formula, space group, method, remark, electron effective mass [mₑ]
ScAlO3, R3c, DFT-PBEsol, doubtful, 2.67
RbK2LuBr6, R3, DFT-HSE06, -, 0.38
Sc₂InAlN₄, P2/m, DFT-r2SCAN, -, 0.53
SrAg₂Te₂, P3̄m1, DFT-PBEsol, -, 0.09